Computed values

formula  system  method  remark  integral formation energy per adsorbate at 4.8 nm⁻² coverage, vs. CH$_4$(g), NH$_3$(g) and H$_2$(g) [eV]
an adlayer of Me-amd on Al/Cu-terminated θ-CuAl2(101)  1.88 nm² cell, Me-amd: N,N'-dimethylacetamidinate  rev-vdW-DF2  not checked against measurements; the surface itself rearranges; may be far too high, as forms that rebuild the surface were set aside  4.20